TiNi4Al5 (P4/mmm, tetragonal) by SevenNet-0 (machine-learned potential) → elastic stiffness c44 63.81 GPa, Poisson's ratio νH in the Hill approximation 0.397, aggregate compressional wave velocity VP 6.320 km s⁻¹, transverse elastic wave velocity in the polycrystal 2.614 km s⁻¹, elastic-constant Debye temperature TD 375.7 K
AlV4Mo5 (P4/mmm, tetragonal) by PET-OMAD-S (machine-learned potential) → elastic stiffness c44 36.87 GPa, Poisson's ratio νH in the Hill approximation 0.392, aggregate compressional wave velocity VP 5.646 km s⁻¹, transverse elastic wave velocity in the polycrystal 2.383 km s⁻¹, elastic-constant Debye temperature TD 331.2 K
Co2AlSi (Fm-3m), spins ferromagnetic by HSE → elastic stiffness c44 125.0 GPa, largest local spin magnetic moment μ_spin 0.911 μ_B, Poisson's ratio νH in the Hill approximation 0.274, aggregate compressional wave velocity VP 7.402 km s⁻¹, transverse elastic wave velocity in the polycrystal 4.130 km s⁻¹, elastic-constant Debye temperature TD 619.6 K
ZrPt6Ag (P4/mmm, tetragonal) by PET-OMat-S (machine-learned potential) → elastic stiffness c44 98.69 GPa, Poisson's ratio νH in the Hill approximation 0.341, aggregate compressional wave velocity VP 4.131 km s⁻¹, transverse elastic wave velocity in the polycrystal 2.029 km s⁻¹, elastic-constant Debye temperature TD 267.7 K